Computed values

TeSi$_3$O$_8$ in C2, no. 5 by r2SCAN (remark: doubtful: it includes the strain energy of another functional's geometry) => enthalpy of formation -2.41 eV/atom
FeZrCa$_2$O$_6$ in Fm$\bar{3}$m, no. 225 by PBE => enthalpy of formation -2.55 eV/atom